DFT results

Formula; Space group; Functional; Wavenumber of the lowest-lying optical phonon at the Brillouin zone centre (negative if imaginary) [cm⁻¹]
SrAg2Te2; P-3m1; optB88-vdW; 36.77